{"formula": "SiH2CH3 adsorbed on Co/Si-terminated CoSi(100) precovered with 3.2 Me-amd per nm²", "case": "1.56 nm² cell, Me-amd: N,N'-dimethylacetamidinate", "xc": "optB88-vdW//rev-vdW-DF2", "remark": "the same calculation in rev-vdW-DF2 missed its lab check on clean surfaces; the layer has a lower arrangement that the search missed; the clean surface's cell may differ in width", "ΔΔE_ads vs. clean surface (positive = weaker binding) [eV]": 0.73}
{"formula": "the aqueous cleavage of the Ti-N bond of TiF3-NH2 (a cluster model of the oxidised surface of a nitride of Ti) by HF", "case": "3 further explicit waters, etchant at 1 mol/L, a path on which the metal first binds the new group", "xc": "ωB97M-V/SMD//B3LYP-D4", "remark": "this method missed its lab check; the metal has fewer neighbors than in many solids, so may react far more easily than its film; the metal may hold too few waters; ωB97M-V's barriers on metals are below measured ones", "contribution of the gas-phase electronic energy to Δ‡G at T = 25 °C [kJ mol⁻¹]": 38.9, "implicit solvation contribution to the free energy barrier at 25 °C [kJ mol⁻¹]": 28.6, "ΔZPE‡ at 25 °C [kJ mol⁻¹]": -2.9, "ΔH_therm contribution to ΔG‡(25 °C) [kJ mol⁻¹]": -0.1, "entropic barrier −TΔS‡ at 25 °C [kJ mol⁻¹]": -0.9}
{"formula": "NiAl", "sg": "Pm-3m, No. 221", "case": "Ru_Ni–O_Ni pair (with O off-center), structure type: CsCl, supercell: 108 sites, pair distance: 3.37 Å, site-to-site distance: 4.05 Å, shared host neighbors: 3, O coordination: 4 Al + 1 Ni", "xc": "PBEsol on rescaled r2SCAN geometries", "remark": "not checked against measurements; may include binding to the vacancy beside O", "binding energy (positive for attraction) [eV]": 0.087}
{"formula": "wurtzite GaN with In on 16.7% of the cation sites", "case": "(0001) film at +1% biaxial strain, one quasi-random Ga40In8N48 cell, uniform polarization reversal through the layered hexagonal structure", "xc": "DFT-r2SCAN", "remark": "the same calculation in r2SCAN+rVV10 missed its lab check; real films switch at far lower fields", "intrinsic switching field from the maximum slope of the energy path, forward [MV/cm]": 40.5, "E_c,int from the path's maximum slope, backward direction [MV/cm]": 40.4}
{"formula": "interstitial O at the Σ3 (112)[1-10] symmetric tilt grain boundary in rock-salt TiN", "case": "one solute atom per 0.88 nm²", "xc": "DFT-r2SCAN", "remark": "not checked against measurements", "free-surface minus interface segregation energy per solute atom (Rice-Wang, negative = embrittling), with the solute at its as-cleaved surface site [eV]": 1.16, "areal change in separation energy caused by the solute, with no solute rearrangement to other sites on the fracture surface [J/m^2]": 0.21, "ΔE_seg,FS of an interstitial solute from bulk TiN, no solute repositioning after cleavage (negative if bound) [eV]": -4.45}
{"formula": "adsorbate-free Ir(111)", "case": "band of the antisymmetric deformation of CH3 bonded to Ir (2 modes per cell) at the reacting site before the step Me* → CH2* + H* (earlier: Me is adsorbed alone), 1.0 nm² per periodic cell", "xc": "r2SCAN+rVV10", "remark": "not checked against measurements", "per-cell infrared absorption intensity for light polarized normal to the surface [km/mol]": 0.0}
{"formula": "dissociation of adsorbed Al(CH3CH(CH2)CH3)Cl into adsorbed Al(CH3CH(CH2)CH3) and an adsorbed Cl atom on Al-terminated D023-ZrAl3(110)", "xc": "harmonic transition-state theory on rev-vdW-DF2", "remark": "this method missed its lab check on barriers", "log₁₀ of the forward rate constant k_f (s⁻¹) at 200 °C": 11.1, "log₁₀ of the forward rate constant k_f (s⁻¹) at 300 °C": 11.4, "log₁₀ of the forward rate constant k_f (s⁻¹) at 400 °C": 11.6, "log10 of the reverse rate constant in s⁻¹ at 300 °C, per site at unit coverages": 11.7}
{"formula": "CuCl(110) facet", "case": "reaction Cu* + Cl* + Hhfac(g) → Cu vacancy + Cu(hfac)(g) + HCl(g) at a top Cu atom (originally bonded to 3 Cl), 1.60 nm² slab cell", "xc": "RPBE//r2SCAN+rVV10", "remark": "r2SCAN+rVV10 missed its lab check on which materials etch; the whole slab distorted, so it may not be the real surface", "ΔE_overall per atom removed [eV]": 1.73}
{"formula": "unpassivated germanium (100) in the p(2×2) tilted-dimer structure", "case": "Ga atom (bonded to 3 C, and to Ge of the surface) of intact adsorbed GaEt3, surface coverage 0.78 nm⁻²", "xc": "r2SCAN on r2SCAN+rVV10 geometries", "remark": "at best metastable, as a reacted form is lower", "Q_Bader of Ga (ground state) [e]": 1.12, "final-state partial charge on Ga from Bader analysis, including the charge of the core hole [e]": 1.24, "extra electrons in the adsorbate's Bader volumes with the core hole relative to the ground state (overestimate of charge transfer)": 0.48}
{"formula": "a-InGaZnO (In:Ga:Zn = 1:3:6)", "case": "Zn atom (bonded to 3 O; to 4 O without the defect; 2.32 Å from the defect) at interstitial H (charge -1; as a hydroxyl; nearest metals Zn at 2.3 Å, Zn at 2.3 Å, Zn at 2.6 Å, Zn at 2.7 Å and In at 2.8 Å)", "xc": "LAK on r2SCAN geometries", "remark": "such values missed their lab check; a learned potential made the glass; metals trap two of the electrons, and in HSE06 such forms are almost never as stable as charge +1", "⁶⁷Zn quadrupole coupling constant (C_Q) [MHz]": -14.4}
{"formula": "amorphous Ga-Zn oxide (Ga:Zn = 5:1)", "case": "O atom (neighbours Ga at 1.84 Å (which has 4 O), Ga at 1.91 Å (5 O), Ga at 2.03 Å (5 O)), defect-free, quenched sample 4, 1 eV broadening, energy scale calibrated to ZnO's measured peak", "xc": "r2SCAN with a full core hole", "remark": "such values missed their lab check; a learned potential made the glass", "O K-edge absorption onset at a cross section of 0.25 Mb [eV]": 532.57, "O K-edge XAS centroid (528–548 eV) [eV]": 538.79, "location of the 1st of 2 maxima in the O K-edge absorption cross-section [eV]": 534.9, "hν at the 2nd of 2 O K-edge absorption maxima [eV]": 541.3}
{"formula": "2H-MoTe2 (P63/mmc) with S on 2.08% of the Te sites (5.4×10²⁰ cm⁻³)", "case": "bulk layered crystal, periodic array of neutral dopants, at the undoped r2SCAN+rVV10 lattice, no spin-orbit coupling", "xc": "HSE06 on r2SCAN+rVV10 geometries", "remark": "not checked against measurements", "number of free charge carriers in the host bands per impurity atom": 0.00, "theoretical host bandgap before doping [eV]": 1.180, "theoretical E_g between filled and empty bands (doped supercell, sampled k-points) [eV]": 1.176}
{"formula": "amorphous In-Ga-Zn oxide (In:Ga:Zn = 5:1:3)", "case": "In atom (bonded to 5 O; to 6 O without the defect; 2.35 Å from the defect) at an O vacancy (charge +2; the missing O was bonded to 2 In and 2 Zn; nearest metals Zn at 1.8 Å, Zn at 2.0 Å, In at 2.4 Å, In at 2.4 Å and Ga at 3.1 Å)", "xc": "DFT-r2SCAN", "remark": "such values missed their lab check, which had only other elements; a learned potential made the glass; includes a lasting rearrangement of the glass", "C_Q (e²qQ/h) of ¹¹⁵In [MHz]": 224, "EFG asymmetry parameter η": 0.82}
{"formula": "m-ZrO2", "case": "complex formed by Al on the Zr site and Si on the Zr site (AlZr–SiZr), charge -1, C1 symmetry, local vibrational mode: the highest of 3", "xc": "DFT-r2SCAN", "remark": "its lab check passed, but had no case like this", "isotopic shift Δν in the harmonic approximation (³⁰Si relative to ²⁸Si at the Si atom of the defect) [cm⁻¹]": -10.4}
{"formula": "one Pb atom on free-standing monolayer 1H-MoSe2 with O in place of one Se of the upper face", "xc": "r2SCAN+rVV10", "remark": "this method missed its lab check", "E_sheet + E_free atom − E_sheet+atom at the most stable site [eV]": 1.36, "saddle-point energy for passing through, measured from the free-atom limit [eV]": 3.91, "energy at the most stable site relative to bulk Pb [eV]": 1.74, "energy relative to bulk Pb at the transition state for passing through [eV]": 7.01, "energy at the most stable site relative to an adatom on the pristine sheet [eV]": -0.31, "energy relative to an adatom on the pristine sheet at the transition state for passing through [eV]": 4.96}
{"formula": "TiSi", "sg": "Pnma", "case": "Rh on Si's site, rich limits set by the pure elements or spontaneous vacancies, ignoring other compounds", "xc": "RPBE on r2SCAN geometries", "remark": "not checked against measurements", "solution energy of Rh under Ti-rich conditions, relative to bulk Rh [eV]": -0.64, "solution energy of Rh under Si-rich conditions, relative to bulk Rh [eV]": 0.84}